Task: estimate the ωB97X-D3(BJ) result for the pre-reaction complex of the gas-phase ligand exchange SiBr₂(CH₃)₂ + Al(CH₃)₃ → SiBr(CH₃)₃ + Al(CH₃)₂Br (multiplicity = 1).
Answer: distance between the Si and Br atoms whose bond is broken in the reaction 2.25 Å, Mayer bond order for the silicon–bromine bond that undergoes cleavage in the reaction 0.99, distance between the Al and C atoms whose bond is broken in the reaction 1.97 Å, Mayer bond order for the aluminum–carbon bond that undergoes cleavage in the reaction 1.03, d(Si–C) for the bond formed by the reaction 3.92 Å and MBO(Si–C) for the bond formed during the reaction 0.00

Q: What does ωB97X-D3(BJ) give for the reactant complex of the gas-phase silylation ScBr3 + Si2Cl6 → Sc(SiCl3)Br2 + SiBrCl3 (singlet)?
A: The d(Si–Br) for the bond formed by the reaction is 3.75 Å and the MBO(Si–Br) for the bond formed during the reaction is 0.03.

Task: estimate the ωB97X-D3(BJ) result for the activated complex in the gas-phase protolytic reaction between SiBr₄ and CH₃CH(CH₃)OH that yields SiBr₃OCH(CH₃)₂ and HBr (via the spin-singlet route).
Answer: Si···Br separation in the bond undergoing cleavage 2.81 Å, order of the breaking silicon-bromine bond from Mayer analysis 0.48, H···O separation in the bond undergoing cleavage 1.06 Å, order of the breaking hydrogen-oxygen bond from Mayer analysis 0.63, incipient Si–O bond distance 1.74 Å and MBO(Si···O) for the bond being formed 0.90